DFT results

At the DFT-HSE06 level, the neutral Fe vacancy (V_Fe) in FeRbSe₂ in C2/c (32-atom cell, from the pure elements) (remark: doubtful: it includes the strain energy of another functional's geometry) shows a formation energy of 4.13 eV.

According to PET-OMAD-S (machine-learned potential), a neutral Rh antisite on the Pt site (Rh_Pt) (next to 4 Pt and 8 Rh) in Pt₅Rh₃ in C2 (32-atom cell, Pt-rich) has a formation energy of 0.05 eV.